HSE06 ΔSCF on r²SCAN+rVV10 geometries gives a surface Hf atom (bonded to 6 O, and to O of the adsorbate; 1.1 Å below the adsorbate-free surface's top heavy atom) beside intact adsorbed H2O on clean (001) face of HfO<sub>2</sub> in the monoclinic phase (coverage 0.95 × 10¹⁴ cm⁻²) (remark: its lab check passed, but had no case like this; the surface is metastable, as it has a lower form; at best metastable, as a reacted form is lower; less sure for a transition metal in a compound) a hafnium 4f7/2 core-electron binding energy shift (ΔCEBE) from the same level in the substrate of 0.15 eV. HSE06 ΔSCF on r²SCAN+rVV10 geometries gives a Hf atom (in C8H26HfN4; bonded to 4 N, and to 2 O of the surface) of reacted Hf(NMe2)4 (turned into C8H26HfN4 (with H2 from the slab, on O)) on hydroxylated m-ZrO<sub>2</sub>(001) slab with 7.5 bridge-bonded OH per nm² of surface (coverage 0.93 × 10¹⁴ cm⁻²) (remark: not checked against measurements; other products may be lower; less sure for a transition metal in a compound) a ΔBE(Hf 4f7/2) vs. Hf bound to 4 N in Hf(NMe2)4(g) of 0.72 eV.